Simulation summary

tetragonal stannous oxide, Mg interstitial defect (Mg$_{i}$) by hybrid DFT (HSE06) (remark: a lower state may be missing; a further charge may be stable; this method missed its lab check) → lowest thermodynamically stable charge state 0.00 e
amorphous InGaZnO$_{4}$ with 6.9 OH groups/nm², C atom (bonded to 3 H and N; one of 8 alike) of intact adsorbed Hf(NMe2)4, coverage 0.86 × 10¹⁴ cm⁻² by r2SCAN ΔSCF on r2SCAN+rVV10 geometries (remark: its lab check passed, but had no case like this; one small patch, and a learned potential made the glass; the surface is metastable, as it has a lower form) → BE(C 1s) relative to E$_{vac}$ of the surface prior to adsorption (single-line experimental calibration) 290.42 eV
bare W(110) slab, reaction [C2H5O]* + HfCl4 → Cl* + [C2H5O]HfCl3 at a full inhibitor layer of ethanol (bound by EtOH → C2H5O* + ½ H2; 6.7 per nm²), less one molecule per cell,, 1.48 nm² periodic slab model by rev-vdW-DF2//r2SCAN+rVV10 (remark: not checked against measurements; the reference layer relaxed to a lower form; the separated products may be too high) → ΔE$_{rxn}$ (separated reactants → separated products) -0.42 eV
low-cristobalite SiO$_{2}$(101) carrying 4.9 single (Q³) SiOH groups per 100 Å², reaction O-H* + TiF4 → O-TiF3* + HF (first ligand exchange), computational cell spanning 1.63 nm^2 by r2SCAN+rVV10 (remark: not checked against measurements) → reactant E$_{ad}$ (negative for exothermic adsorption) -1.09 eV, ΔE$_{rxn}$ (separated reactants → separated products) -0.07 eV, energy of the separated products relative to the separated reactants for the best site identified -0.18 eV, pre-desorption reaction energy E$_{rxn}$ (vs. separated reactants) -0.86 eV, E$_{des}$ of the gas-phase product 0.80 eV
reaction Cu(hfac)2(g) + 4 AlH3(N(CH3)3)(g) → CuAl2(s) + 2 AlH2(hfac)(g) + 4 N(CH3)3(g) + 4 H2(g), hfac: hexafluoroacetylacetonate by RPBE//rev-vdW-DF2 (remark: this method missed its lab check, putting depositions too far uphill) → ΔE$_{el}$ for the reaction -3.93 eV, reaction free energy at 200 °C with each gas at 1 bar -7.26 eV, reaction free energy at 300 °C with each gas at 1 bar -7.89 eV, reaction free energy at 400 °C with each gas at 1 bar -8.53 eV
gaseous TaH, name: tantalum monohydride by ωB97M-V without VV10//ωB97X-D3(BJ) (remark: not checked against measurements; a ground state's spin is unsure) → α$_{iso}$ (static, electronic) 11.5 Å³
Ru(dmbd)(CO)3 adsorbed on Al-terminated RuAl(100) precovered with 14.9 Al per nm², 1.61 nm² cell, dmbd: 2,3-dimethylbutadiene by rev-vdW-DF2 (remark: an adsorbed state may be short-lived; the layer is metastable) → minimum adsorbate–surface Ru–Al distance 2.64 Å, minimum adsorbate–surface C–Al distance 2.01 Å, minimum adsorbate–surface O–Al distance 1.85 Å, longest Ru-C bond length in the adsorbate 2.42 Å, longest C-C bond length in the adsorbate 1.50 Å, longest C-O bond length in the adsorbate 1.50 Å
SiO2 on Si(110), O atom (bonded to 2 Si at 1.62 to 1.67 Å with an angle of 128°; 5.7 Å from the defect's centre; 1.0 Å into the amorphous SiO2 from the interface) at interstitial H (charge -1; 4.5 Å into the Si from the interface) in a stack by hybrid DFT (HSE06) (remark: one small model of the interface) → IAO partial charge on O in the ground state -0.90 e
Rh(PH$_{3}$)(g) dissociating to Rh(g) and PH$_{3}$(g) by PBE0-D3(BJ)//ωB97X-D3(BJ) (remark: not checked against measurements; a ground state's spin is unsure; an atom's spin-orbit lowering may be too small) → BDE at 0 K 1.81 eV
amorphous HfO$_{2}$ with 6.7 OH/nm², reaction [C2H3O2]* + HfCp2Me2 → Me* + [C2H3O2]Hf(C5H5)2Me* (HfCp2Me2 = bis(cyclopentadienyl)dimethylhafnium) at a full inhibitor layer of acetic acid (bound by AcOH + OH* → C2H3O2* + H2O; 6.7 per nm²), 10 Pa gas pressure, 1.19 nm² cell by transition-state theory on HSE06-D3(BJ)//r2SCAN+rVV10 (remark: not checked against measurements; from a constrained structure, not a true saddle; one patch of a glass that a learned potential made; the product can fall back, so it assumes a further step that takes 1 s; with estimated vibrations) → log10 of the net turnover frequency in s⁻¹ at 150 °C, neglecting competing reactions -27.5, log10 of the net turnover frequency in s⁻¹ at 250 °C, neglecting competing reactions -25.2, log10 of the net turnover frequency in s⁻¹ at 350 °C, neglecting competing reactions -23.7
amorphous ternary oxide containing indium and gallium in a mole ratio of 1 to 1, O atom (neighbours Ga at 1.84 Å (which has 4 O), Ga at 1.89 Å (4 O), In at 2.23 Å (5 O); 2.31 Å from the defect) at interstitial H (charge -1; as H on metal; nearest metals Ga at 1.6 Å, In at 1.8 Å, Ga at 3.3 Å, In at 3.3 Å and In at 3.5 Å) by LAK ΔSCF on r2SCAN geometries (remark: not checked against measurements; a learned potential made the glass; usually not the lowest form at this charge; includes a lasting rearrangement of the glass; without the cell's charged background, about 0.2 eV higher per unit of positive charge) → O 1s binding energy relative to the average for oxygen in the defect-free film -0.22 eV
KAu$_{4}$In$_{6}$ in No. 187, r2SCAN-relaxed structure by hybrid DFT (HSE06) → areal ballistic conductance for transport normal to the (0001) plane 0.502 ×10¹⁵ S/m², areal ballistic conductance for transport normal to the (10-10) plane 0.365 ×10¹⁵ S/m², areal ballistic conductance for transport normal to the (11-20) plane 0.370 ×10¹⁵ S/m², areal ballistic conductance for transport normal to the (10-11) plane 0.481 ×10¹⁵ S/m²